{"formula": "Nb4Rh3Pt2", "sg": "C2/m", "xc": "DFT (r2SCAN)", "shortest Nb–Rh distance [Å]": 2.72, "shortest Nb–Pt distance [Å]": 2.75, "shortest Nb–Nb bond length [Å]": 2.76}
{"formula": "trigonal Ti2PuBa3O9", "sg": "P-3m1, trigonal", "xc": "DFT (r2SCAN)", "shortest Ti–O distance [Å]": 1.96, "shortest Pu–O distance [Å]": 2.20, "shortest Ba–O distance [Å]": 2.84}
{"formula": "rhombohedral Ag3Na3P2", "sg": "R-3m, rhombohedral", "xc": "DFT (r2SCAN)", "shortest Ag–P distance [Å]": 2.46, "shortest Na–P distance [Å]": 2.84, "shortest Na–Na bond length [Å]": 3.52}
{"formula": "monoclinic NpK3Cl6", "sg": "P21/c, monoclinic", "xc": "r2SCAN+rVV10", "shortest Np–Cl distance [Å]": 2.74, "shortest K–Cl distance [Å]": 3.03}
{"formula": "trigonal Ru2CuO6", "sg": "P321, trigonal", "xc": "DFT (r2SCAN)", "shortest Ru–O distance [Å]": 1.91, "shortest Cu–O distance [Å]": 1.96}
{"formula": "tetragonal Mg5Sc4Y", "sg": "P4/mmm, tetragonal", "xc": "DFT (r2SCAN)", "shortest Sc–Mg distance [Å]": 3.12, "shortest Y–Mg distance [Å]": 3.30}
{"formula": "ScZr4TiSi4", "sg": "P4/m", "xc": "DFT (r2SCAN)", "shortest Si–Si bond length [Å]": 2.45, "shortest Ti–Si distance [Å]": 2.74, "shortest Zr–Si distance [Å]": 2.75, "shortest Sc–Si distance [Å]": 2.78}
{"formula": "orthorhombic Ga2AuAgBa", "sg": "Imm2, orthorhombic", "xc": "DFT (r2SCAN)", "shortest Ag–Ga distance [Å]": 2.61, "shortest Au–Ga distance [Å]": 2.62, "shortest Ga–Ga bond length [Å]": 2.68, "shortest Ba–Ag distance [Å]": 3.47}
{"formula": "orthorhombic Zn10AgY", "sg": "Pmmm, orthorhombic", "xc": "DFT (r2SCAN)", "shortest Zn–Zn bond length [Å]": 2.45, "shortest Ag–Zn distance [Å]": 2.74, "shortest Y–Zn distance [Å]": 3.10}
{"formula": "tetragonal PtIr2Ni", "sg": "P4mm, tetragonal", "xc": "DFT (r2SCAN)", "shortest Ni–Ir distance [Å]": 2.58, "shortest Ni–Pt distance [Å]": 2.63, "shortest Ir–Ir bond length [Å]": 2.67}
{"formula": "MnAl2O4", "sg": "Imma", "xc": "r2SCAN+U", "shortest Al–O distance [Å]": 1.78, "shortest Mn–O distance [Å]": 2.10}
{"formula": "hexagonal Pt3Sc5", "sg": "P63/mcm, hexagonal", "xc": "DFT (r2SCAN)", "shortest Sc–Pt distance [Å]": 2.77, "shortest Sc–Sc bond length [Å]": 2.79}
{"formula": "Nb4Mo2Al3C3", "sg": "C2/c", "xc": "DFT (r2SCAN)", "shortest Mo–C distance [Å]": 2.13, "shortest Nb–C distance [Å]": 2.17, "shortest Mo–Al distance [Å]": 2.78}
{"formula": "cubic BiTlKCs", "sg": "F-43m, cubic", "xc": "r2SCAN+rVV10", "shortest Cs–K distance [Å]": 3.67, "shortest K–Bi distance [Å]": 3.67, "shortest Tl–Bi distance [Å]": 3.67}
{"formula": "Na2ZrTeS2", "sg": "C2/m", "xc": "DFT (r2SCAN)", "shortest Zr–S distance [Å]": 2.52, "shortest Na–S distance [Å]": 2.82, "shortest Na–Te distance [Å]": 2.89}
{"formula": "hexagonal AgCs3Po", "sg": "P63/m, hexagonal", "xc": "r2SCAN+rVV10", "shortest Ag–Ag bond length [Å]": 2.78, "shortest Cs–Ag distance [Å]": 3.74, "shortest Cs–Po distance [Å]": 3.92}